Simulation summary

crystal	symmetry	case	method	remark	principal ¹⁷O hyperfine value (smallest in size) [MHz]	principal ¹⁷O hyperfine value (middle in size) [MHz]	principal ¹⁷O hyperfine value (largest in size) [MHz]	core-polarization part of the isotropic ¹⁷O hyperfine coupling [MHz]
alpha-Al2O3	-	complex formed by yttrium at the aluminum position and nitrogen at the oxygen position (Y_Al–N_O), charge 0, spin 1/2, about C1 symmetry, nucleus: O with 3 Al at 1.81 to 1.96 Å and 1 Y at 2.06 Å, 4.22 Å from the atom with the most spin	HSE06	-	-1.58	-1.66	-9.02	1.97
monoclinic Ga2O3	-	complex formed by silicon at the gallium position and calcium at the gallium position (Si_Ga–Ca_Ga), charge +1, spin 1/2, on the Ga site with 4 O at a mean 1.84 Å and the Ga site with 6 O at a mean 2.00 Å, about C1 symmetry, nucleus: O with 3 Ga at 1.86 to 1.97 Å, 2.71 Å from the atom with the most spin	HSE06	-	-1.68	-2.06	-29.0	7.29
ferroelectric orthorhombic HfO2	-	complex formed by yttrium at the hafnium position and carbon at the oxygen position (Y_Hf–C_O), charge 0, spin 1/2, on the O site with 4 Hf at a mean 2.18 Å, about C1 symmetry, nucleus: O with 1 C at 1.44 Å and 4 Hf at 2.16 to 2.74 Å, 1.44 Å from the atom with the most spin	HSE06	the electron may be partly the host's own	5.46	7.60	-47.3	13.7
MgO	Fm-3m	B on Mg's site next to Ti on Mg's site, charge -1, spin 1, about Cs symmetry, nucleus: O with 5 Mg at 1.96 to 2.06 Å, 4.79 Å from the atom with the most spin	HSE06	-	-21.4	-21.5	-31.8	2.41
monoclinic ZrO2	-	rhodium at the zirconium position (Rh_Zr), charge +2, spin 3/2, about C1 symmetry, nucleus: O with 1 Rh at 2.13 Å and 3 Zr at 2.20 to 2.50 Å, 2.13 Å from the atom with the most spin	HSE06	a lower, rearranged state exists	-0.14	-3.86	-8.34	2.60
ordered Hf0.5Zr0.5O2	Pc	complex formed by the oxygen vacancy and tantalum at the hafnium position (V_O–Ta_Hf), polar orthorhombic phase, Hf and Zr in alternate (001) planes, charge 0, spin 1/2, on the O site with 2 Hf and 2 Zr at a mean 2.19 Å, about C1 symmetry, nucleus: O with 2 Hf at 2.03 to 2.13 Å and 1 Zr at 2.16 Å, 3.5 Å from the atom with the most spin	HSE06	-	-2.60	-2.76	-7.26	1.04
bixbyite Y2O3	-	complex formed by the oxygen vacancy and germanium at the yttrium position (V_O–Ge_Y), charge 0, spin 1/2, on the Y site with 6 O at a mean 2.28 Å, about C1 symmetry, nucleus: O with 1 Ge at 1.92 Å and 3 Y at 2.32 to 2.43 Å, 1.92 Å from the atom with the most spin	HSE06	this charge is never the stable one	-1.61	-4.41	-25.9	4.85